Q: What does HSE06-D3(BJ)//r2SCAN+rVV10 give for the etch step *ZnBr + HBr(g) → *ZnBr-Br + H (on 1 S), where Br is shared with Zn (HBr splitting its H-Br bond; once the site has reacted with 1 HBr) on sphalerite-type ZnS(110), clean surface (1.22 nm² surface cell) (remark: not checked against measurements; a higher saddle may lie on the way; the saddle covers only a later part of the step)?
A: The forward activation energy, relative to the initial state (IS) is 0.51 eV and the TS energy relative to separated reactants is -0.51 eV.

Q: What does r2SCAN on HSE06 geometries give for the Y-La pair (Y_Hf–La_Hf) in baddeleyite-type HfO2 (charge -1, spin 1/2, about C1 symmetry, nucleus: O with 1 Hf at 2.06 Å, 1 O at 2.13 Å, 1 Y at 2.17 Å and 1 La at 2.30 Å, with the most spin) (remark: this charge is never the stable one; in a test radical the isotropic part was over 25% off the all-electron value)?
A: The isotropic ¹⁷O HFCC is -77.8 MHz and the ¹⁷O anisotropic HFCC A_aniso (A∥ = A_iso + 2A_aniso) is -83.4 MHz.

Q: What does optB88-vdW on rev-vdW-DF2 geometries give for an ordered monolayer of the phosphonic acid C6H2F5O3P (R-PO(OH)2 → RPO3H* + ½ H2, R = pentafluorophenyl) on bare Au(111) substrate (Γ = 3.43 molecules nm⁻², 2/cell) (remark: this kind of calculation missed its lab check; such changes were mostly too negative; noisy by about 0.05 eV; without the herringbone reconstruction)?
A: The ΔWF upon coating is 0.74 eV.

Task: estimate the HSE06 on r2SCAN geometries result for an O atom (bonded to 2 In and 1 Ga; 2.76 Å from the defect) at interstitial H (charge -1; as H on metal; nearest metals Zn at 1.7 Å, In at 1.8 Å, Zn at 2.8 Å, Ga at 3.1 Å and In at 3.2 Å) in amorphous oxide with a metal composition of In:Ga:Zn = 3:1:1 (remark: such values missed their lab check; a learned potential made the glass; usually not the lowest form at this charge).
Answer: C_Q (e²qQ/h) of ¹⁷O 5.95 MHz

Q: What does hybrid DFT (HSE06) give for the Nb-F pair (Nb_Zr–F_O) in m-ZrO2 (most stable configuration of each charge state) (remark: the supercell may bias an open shell's anisotropy; not checked against measurements)?
A: The minimum eigenvalue of the elastic dipole tensor P(q = +1), electron chemical potential at the VBM (positive for a defect that expands the host) is -6.1 eV, the elastic dipole P_mid (intermediate eigenvalue, positive for outward expansion of the crystal), charge +1, EF = VBM is -0.6 eV and the highest principal component of the elastic dipole tensor, P_max (charge state +1, Fermi level at the valence band maximum, positive for expansion of the host) is 0.5 eV.

Q: What does PBEsol on HSE06 geometries give for N on O's site next to Ti on Mg's site in MgO (Fm-3m) (charge 0, spin 1/2, about C4v symmetry, nucleus: O with 6 Mg at 2.09 to 2.10 Å, 4.71 Å from the atom with the most spin, mean of 8 alike)?
A: The isotropic ¹⁷O HFCC is -0.88 MHz, the ¹⁷O anisotropic HFCC A_aniso (A∥ = A_iso + 2A_aniso) is -0.18 MHz, the e²qQ/h for ¹⁷O is 0.05 MHz and the atomic spin population (Voronoi partitioning) is 0.001 electrons.

Q: What does harmonic transition-state theory on optB88-vdW//rev-vdW-DF2 give for the reaction cyclo[C(CHCH3)CHCHCHCH]* → cyclo[C(CHCH2)CHCHCHCH]* + H* on Al-terminated Ni2Al3(10-11) (remark: the same calculation in rev-vdW-DF2 missed its lab check on barriers)?
A: The log10 of the forward rate constant in s⁻¹ at 200 °C is 1.4, the log10 of the forward rate constant in s⁻¹ at 300 °C is 3.4, the log10 of the forward rate constant in s⁻¹ at 400 °C is 4.9, the lg(k_rev/s⁻¹) at 300 °C, site-normalised, unit coverages is 1.0 and the log10 γ at 300 °C, γ = reaction probability per gas-surface collision is 0.0.

Q: What does DFT (r2SCAN) give for a Ga atom (with a share of the trapped electrons; neighbours O at 1.87, 1.88 and 1.93 Å; nearest metal Ga at 2.41 Å; 3.5 Å from the defect) at interstitial H (charge -1; as a hydroxyl; nearest metals Ga at 2.3 Å, Ga at 2.5 Å, Ga at 2.6 Å, Ga at 2.7 Å and Ga at 2.9 Å) in non-crystalline In-Ga oxide of metal composition In:Ga = 1:5 (remark: not checked against measurements; a learned potential made the glass; metals trap two of the electrons, and in HSE06 such forms are almost never as stable as charge +1; includes a lasting rearrangement of the glass; without the cell's charged background, about 0.2 eV higher per unit of positive charge; with the core hole its sign may differ)?
A: The initial-state chemical shift of the Ga 1s binding energy from its mean in the defect-free film is -0.39 eV and the initial-state ΔBE(Ga 1s) vs. the same atom without the defect is 0.09 eV.

Task: estimate the r2SCAN-D4/SMD//B3LYP-D4 result for the aqueous cleavage of the Ge-Si bond of GeH2(SiH3)-SiH3 (a cluster model of SiGe) by OH⁻ (no further explicit waters, etchant at 1 mol/L, direct path with no adduct) (remark: this method missed its lab check; with so few waters the barrier may be far off; ωB97M-V's barriers for Ge and SiGe are far above those from measured etch rates).
Answer: Δ‡G at 25 °C (greatest increase from the reactants or any preceding local minimum) 68.8 kJ/mol and log10 of the Eyring rate constant per bond (s⁻¹) at 25 °C and 1 M etchant 0.7

Task: estimate the optB88-vdW//rev-vdW-DF2 result for HCHO on the Rh(111) surface at a hexafluoroacetylacetonate precoverage of 1.3 nm⁻² (1.57 nm² cell, hfac: hexafluoroacetylacetonate) (remark: the same calculation in rev-vdW-DF2 missed its lab check on clean surfaces).
Answer: binding energy to the surface (negative if bound) -1.21 eV

Task: estimate the r2SCAN+rVV10 result for the reaction OH* + H2S → SH* + H2O (surface group's replacement) on hydroxylated wurtzite ZnO(0001) with 5.6×10¹⁴ cm⁻² bridging OH groups (1.08 nm² surface cell) (remark: the polar slab has an unscreened field; the saddle covers only a later part of the step).
Answer: transition-state interatomic distance of the Zn–S bond made in the reaction 2.69 angstrom, distance between H and O at the transition state, the shorter of two bonds the reaction forms 0.96 angstrom, TS bond distance H-O, longer of the two bonds formed in the reaction 1.38 angstrom, TS bond length of the S–H bond that is cleaved 3.45 angstrom, TS bond length of the O–H bond that is cleaved 1.08 angstrom and TS bond length r(Zn–O), shortest of 3 bonds broken in the reaction 2.01 angstrom

Q: What does optB88-vdW//rev-vdW-DF2 give for the reaction Ti(CH3CH(CH3)O)* → Ti* + CH3CH(CH3)O* on Si/Ti-terminated Ti5Si3(0001) (remark: the same calculation in rev-vdW-DF2 missed its lab check; the program warned about an electronic state)?
A: The activation energy from the adsorbed reactant is 0.69 eV.

Task: estimate the rev-vdW-DF2 result for CH3CH2OH adsorbate on Ru(0001) with a preadsorbed Me-amd density of 3.1 nm⁻² (1.59 nm² cell, Me-amd: N,N'-dimethylacetamidinate).
Answer: net QTAIM charge on the adsorbate -0.10 e, adsorption-induced work function shift Δφ 0.09 eV and largest harmonic frequency of the adsorbed species 3223 1/cm

Task: estimate the r2SCAN on HSE06 geometries result for Cd on Ga's site next to O on P's site in zinc-blende GaP (F-43m) (charge -1, spin 1/2, about C3v symmetry) (remark: this charge is never the stable one; probably depends on the cell's size).
Answer: total cadmium spin population 0.05 electrons, total gallium spin population 0.49 electrons, total oxygen spin population 0.08 electrons and total phosphorus spin population 0.37 electrons

Q: What does transition-state theory on r2SCAN+rVV10 give for the reaction Zn-O + H2O → Zn-OH + H-O of one molecule with one Zn-O bond in a-ZnSnO3 (one scissile bond of 2.01 Å picked for a low-energy TS, attacked Zn centre bearing 4 O, departing O bearing 2 Sn and 1 Zn at 98° and 132° to the scissile bond) (remark: not checked against measurements; a learned potential made the glass; other bonds change too; the search is unsure in glasses with a metal; includes a lasting rearrangement of the glass; no tunnelling or back reaction)?
A: The common logarithm of the rate per bond in s⁻¹ at sorption equilibrium with 1 bar of gas at 400 °C is 4.7 and the common logarithm of the rate per bond in s⁻¹ at sorption equilibrium with 1 bar of gas at 900 °C is 4.9.

Task: estimate the HISS + one-dimensional multiphonon theory with HSE06 coupling result for vanadium (V, which isn't a vacancy) on Si's site next to a vacancy of C in 4H-SiC (P63mc) (on the hexagonal site of C and the hexagonal site of Si, net spin 1 μB at charge 0 and 0 μB at charge -1) (remark: the spin is unsure; the carrier changes its orbital on the way; from an extrapolated curve; other routes probably dominate; such values missed their lab check badly, and real capture can be far faster).
Answer: direct non-radiative multiphonon capture cross-section for holes at 300 K, defect initially in charge state -1 1.5e-21 cm²